Simulation summary

Q: What does HSE06 give for chalcopyrite AgGaTe₂?
A: The N_v*K* for holes (HSE06) is 0.9, the m_h* in the lightest direction (HSE06) is 0.25 m0, the HSE06 hole effective mass along the heaviest direction is 0.53 m0, the minimum vertical separation between the two highest valence bands near the VBM (HSE06) is 0.11 eV, the assured N_v*K* for holes (HSE06) is 0.9 and the assured HSE06 hole DOS effective mass is 0.36 m0.

Task: estimate the r2SCAN result for BiTiNbO6 in P1.
Answer: calculated energy gap 2.9 eV

Task: estimate the r2SCAN result for Ba₃Fe₃N₅ in P-1, #2.
Answer: formation energy per atom -0.6 eV atom⁻¹

Q: What does r2SCAN give for Hf₂₄Ge₇SiO₆₄ in P-42m, #111?
A: The V/N is 11 Å^3/atom.

Q: What does r2SCAN give for ErMo₆S₈ in R-3, #148?
A: The modulus of elasticity in shear is 47 GPa and the E is 122 GPa.

Task: estimate the HSE06 result for K₃Ta₃O₆(BO₃)₂ in P-62m, #189.
Answer: calculated minimum direct band gap 4.39 eV and calculated band gap with SOC 4.21 eV
As measured, K3Ta3O6(BO3)2 (P-62m) has a band gap of 4.1 eV (powder, solid-state synthesis, later study) and a band gap of 4.0 eV (tungsten bronze).

Task: estimate the r2SCAN+rVV10 result for a neutral cadmium vacancy defect in Cd₂ZnTe₂S in Cmc2₁, #36.
Answer: net magnetic moment of the vacancy supercell relative to the pristine supercell 0.00 Bohr magnetons

Task: estimate the G0W0 with the Bethe-Salpeter equation (from r2SCAN) result for ScAsO₃ in P2₁/m, #11.
Answer: lowest zero-momentum exciton energy E_X (G0W0/BSE) 5.63 eV and calculated exciton binding energy included in the optical gap 1.27 eV

Task: estimate the r2SCAN+rVV10 result for GaSnTe in R-3m, #166.
Answer: magnetization M 0.0 μB/atom

Q: What does r2SCAN+rVV10 give for GeAs₂Se₄ in R-3m, #166?
A: The magnetization M is 0.0 μB/atom.

Q: What does HSE06 with spin-orbit coupling where it matters, at 300 K give for Cu₂Cd₃P₁₀ in R3m, #160?
A: The HSE06 density-of-states hole mass m_dh is 1.45 m0.

Task: estimate the r2SCAN+rVV10 result for CuGaTeSe in I2₁2₁2₁, #24.
Answer: V/N 24 Å^3/atom